At the SevenNet-l3i5 (machine-learned potential) level, orthorhombic Mg$_2$CuPt$_3$Zn$_6$ [Imm2] shows a shear modulus (VRH average) of 29.93 GPa, a VRH Young's modulus of 82.63 GPa, a maximum zone-centre vibrational frequency of the computational cell of 278.1 cm-1, a ΔH$_{mix}$ relative to MgPt$_2$Zn$_3$ (P6/mmm) and MgCu$_2$Zn$_3$ (P6/mmm) of -12.90 meV atom⁻¹, a Poisson's ratio (Hill) of 0.380 and a longitudinal sound velocity v$_l$ (polycrystalline) of 4.107 km s⁻¹.

According to TM, cubic YZrIn$_2$ [Fm$\bar{3}$m] has a calculated energy gap of 0.00 eV.

At the HSE06 hybrid DFT level, Sr2CdO3 [I4/mmm] (at 8 GPa) shows a calculated energy gap of 3.13 eV.

At the DFT-LDA level, triclinic Cu$_2$InScSe$_3$S [P1] shows a volume of 22.4 Å3/atom.

At the r2SCAN meta-GGA level, eta-Ti3N2 [R-3m] shows an E$_{form}$ of -1.32 eV/atom.

At the r2SCAN meta-GGA level, trigonal GaB$_2$P$_2$Sb [P3m1] (at 10 GPa) shows a lattice parameter along the a axis of 3.502 Å, a unit cell dimension c of 8.704 Å, a density of 4.939 g/cm3, an average nearest-neighbor distance of 2.067 Å, a shortest Ga–X distance (X in the first shell) of 2.220 Å and a maximum distance from Ga to its first-shell neighbors of 2.282 Å.

According to DSH, InAl2B2N5 [Imm2] (+3% uniaxial strain along [001], other dimensions held) has a calculated energy gap of 3.90 eV.

At the DFT-LDA level, monoclinic scandium(III) sulfide (Sc$_2$S$_3$) [C2/m] (-2.25% uniaxial strain along [010], other dimensions held) shows a calculated smallest direct gap of 0.959 eV. In the lab, unstrained Sc2S3 (Fddd) shows a band gap of 2.78 eV.

At the r2SCAN meta-GGA level, hexagonal magnesium nitride (Mg$_3$N$_2$) [P6$_3$/mmc] (+1% biaxial strain in the (0001) plane) shows a lattice parameter along the a axis of 3.489 Å, a unit cell dimension c of 12.01 Å, a density of 2.648 g/cm3, an average nearest-neighbor distance of 2.072 Å, a shortest N–X distance (X in the first shell) of 2.014 Å and a maximum distance from N to its first-shell neighbors of 2.227 Å. When unstrained Mg3N2 (Ia-3) is measured, the density is 2.712 g/cm³ (298 K).

According to GGA-PBEsol, cubic SrScIr$_4$ [F$\bar{4}$3m] (on the lattice of SrYIr4) has an average nearest-neighbor distance of 2.822 Å and an average distance from the Sc site to its 16 nearest neighbors of 3.169 Å.

According to AM05, orthorhombic Sn$_2$Si$_2$CGe$_3$ [Pmm2] (remark: doubtful: it includes the strain energy of another functional's geometry) has an E$_{form}$ of 0.35 eV/atom.

At the MS0 level, cubic Sc$_6$Zn$_2$CO [Fm$\bar{3}$m] shows an E$_{form}$ of -1.01 eV/atom.